Calculated properties

| compound | symmetry | system | method | remark | result |
|---|---|---|---|---|---|
| MgCdZnSe3 | P3m1 | - | TASK | - | hole effective mass (harmonic mean over directions) 0.481 m_e |
| CsClF6 | R-3 | - | HSE | doubtful | hole effective mass (harmonic mean over directions) 4.347 m_e |
| Sn2Ge3SeTe4 | R3m | - | GGA-PBEsol | doubtful | hole effective mass (harmonic mean over directions) 0.087 m_e |
| CsRhSe2 | R-3m | - | HSE | doubtful | hole effective mass (harmonic mean over directions) 0.517 m_e |
| BiSeI | P2_1/m | - | r2SCAN+D3(BJ) | - | hole effective mass (harmonic mean over directions) 2.362 m_e |
| CsRbH2BrCl3 | C2 | - | r²SCAN | - | hole effective mass (harmonic mean over directions) 1.734 m_e; G_Hill 5.36 GPa; Young's modulus (Voigt–Reuss–Hill average) 14.11 GPa; energy relative to the composition-weighted average of CsRbH2Cl4 and CsRbH2Br4 in their I422 forms -0.541 meV/atom; Voigt-Reuss-Hill Poisson ratio ν_VRH 0.318; longitudinal wave velocity of the polycrystalline aggregate 2.654 km/s |
| Al7BSb8 | Imm2 | - | HSE | - | hole effective mass (harmonic mean over directions) 0.259 m_e; energy relative to the composition-weighted average of AlSb and BSb in their P42/mnm forms 68.97 meV/atom |
| Pb4SnSSe4 | R3m | - | r²SCAN | doubtful | hole effective mass (harmonic mean over directions) 0.115 m_e |
| monoclinic Y2O3 | C2/m | - | r²SCAN | - | hole effective mass (harmonic mean over directions) 1.354 m_e |
| Sr2MnTeO6 | I4/m | - | r2SCAN+rVV10 | not the ground state; doubtful | hole effective mass (harmonic mean over directions) 0.998 m_e |
| Li6NCl3 | P-3m1 | - | GGA-PBEsol | - | hole effective mass (harmonic mean over directions) 1.143 m_e; G_Hill 27.98 GPa; Young's modulus (Voigt–Reuss–Hill average) 67.79 GPa; C11 83.25 GPa; C12 23.51 GPa |
| GaS | C2/m | atomically thin sheet, 3 layers | rVV10 | doubtful | hole effective mass (harmonic mean over directions) 4.150 m_e |
| Ag4SiGeTe6 | Cm | - | r²SCAN | doubtful | hole effective mass (harmonic mean over directions) 0.546 m_e |
| BaPbMgN6Ge6O6 | R3 | - | GGA-PBEsol | - | hole effective mass (harmonic mean over directions) 2.316 m_e; energy relative to the composition-weighted average of Ba2MgN6Ge6O6 and Pb2MgN6Ge6O6 in their R-3 forms 2.647 meV/atom |
| K2HOCl | P2_1/m | - | WC | doubtful | hole effective mass (harmonic mean over directions) 3.247 m_e |
| Pb3ZrTiSnO9 | Cm | - | LAK | - | hole effective mass (harmonic mean over directions) 0.805 m_e; energy relative to the composition-weighted average of Pb3Ti2SnO9 and Pb3Zr2SnO9 in their Cm forms 1.478 meV/atom |